First-principles data

With r2SCAN, we obtain for a (100) slab of W2Pt4Ni3 (thickness ≈ 8 Å, indices referred to the ordered cell, Co substituted for the outermost Ni) (remark: doubtful) an E_vac − EF of 4.22 eV. With PBEsol, we obtain for a (010)-oriented YWO4 surface in Cmmm (slab thickness = 3.4 Å) (remark: doubtful) an E_vac − EF of 3.51 eV. Calculations on the (100) surface of LaCo2P2 in P4/nmm (4.0 Å film) with r2SCAN (remark: doubtful) yield an E_vac − EF of 3.26 eV. Calculations on a (100)-oriented LaZrNbN3 surface in P21/m (slab thickness = 11.2 Å) with WC yield an E_vac − EF of 2.55 eV. Calculations on a (101)-oriented Ba3Mg2 surface in P4/mmm (slab thickness = 8.4 Å) with r2SCAN yield an E_vac − EF of 2.62 eV. With HSE06, we obtain for a (10-10)-oriented TiNbGe surface in P-62m (slab thickness = 5.9 Å) an E_vac − EF of 3.97 eV. With PBEsol, we obtain for a (100)-oriented ThAsS surface in P4/nmm (slab thickness = 6.0 Å) an E_vac − EF of 3.42 eV. Calculations on a (010)-oriented Zr6C5O surface in C2/m (slab thickness = 14.8 Å) with HSE06 yield an E_vac − EF of 3.38 eV. Calculations on a (100)-oriented LaPd4Sn2 surface in P42/mnm (slab thickness = 8.0 Å) with MS0 yield an E_vac − EF of 3.84 eV. With rMS-RPBEl, we obtain for a (110)-oriented Ti3Ir surface in Fm-3m (slab thickness = 11.0 Å) an E_vac − EF of 4.11 eV. Calculations on a (11-20)-oriented Ta3TiC4 surface in R-3m (slab thickness = 4.7 Å) with optPBE-vdW yield an E_vac − EF of 4.32 eV. Calculations on the (100) surface of MoAl in P4/nmm (4.8 Å film) with WC yield an E_vac − EF of 4.14 eV.